Computed values

According to DFT (r2SCAN), CeVN2 (Pmmn) has a bulk modulus B_0 of 198 GPa.

According to DFT (r2SCAN), AuTi5N4 (R-3m, rhombohedral) has a V/N of 11.0 Å³ per atom.

At the r2SCAN+U level, CaFeP2O7 (P-1, triclinic) shows a shear modulus of 38 GPa and an E-modulus of 98 GPa.

At the r2SCAN+rVV10 level, AlB2 (P6/mmm) (face: (0 0 1), rich: Al) shows a surface energy of the most stable (001) termination in the Al-rich limit of 1.32 J/m².

According to DFT (r2SCAN), Cu4Au3Al (P4/mmm, tetragonal) has a V/N of 14.2 Å³ per atom.

At the DFT (r2SCAN) level, Ti5Sn3 (P6_3/mcm, hexagonal) shows an elongation of the Wulff polyhedron of 1, an equilibrium crystal shape (ECS) flatness of 1.135, a largest {hkl} Wulff area fraction of 25 %, an average surface energy γ_avg of the Wulff particle of 1.59 J/m², an energy of formation of a 5 nm nanocrystal of -0.153 eV per atom and a sphericity of the equilibrium crystal shape of 0.96.

At the HSEsol level, Sc16Ge7SbSe32 (P-43m) shows a ΔE_f of -1.36 eV per atom.

At the r2SCAN+U level, BiCu2O4 (I41/a) shows a ΔE_f of -0.96 eV per atom.

According to HSE06 with spin-orbit coupling where it matters, at 300 K, bismutocolumbite (BiNbO4) has a conduction-band DOS effective mass from HSE06 of 2.28 m_0.

According to RPBE, the (100) surface of ZnV2O4 (Fd-3m) has a DFT-RPBE adsorption energy E_ads of O of -0.75 eV.

At the r2SCAN+D4 level, Nb5S4 (I4/m, tetragonal) shows a shear modulus of 67 GPa and an E-modulus of 174 GPa.

At the DFT (r2SCAN) level, a neutral oxygen-site vacancy (V_{O}) in Ca3ZrTi2(BO3)6 (P-3, trigonal) (remark: unsure) shows a vacancy-induced change in total magnetic moment of 0.00 μ_B.

According to DFT (r2SCAN), La3Pd4Ge4 (Immm, orthorhombic) has a net magnetic moment μ of 0.00 μB/atom.

At the hybrid DFT (HSE06) level, CaCdSeS (P3m1, trigonal) shows a calculated direct band gap of 1.68 eV and a calculated band gap with SOC of 1.65 eV.

At the DFT (r2SCAN) level, Y2Te5 (P4/nmm, tetragonal) (elements: metals) shows a lowest antisite pair formation energy of 2.19 eV.

At the DFT (r2SCAN) level, Zr4RhCu (P4/mmm, tetragonal) shows a bulk modulus B_0 of 125 GPa.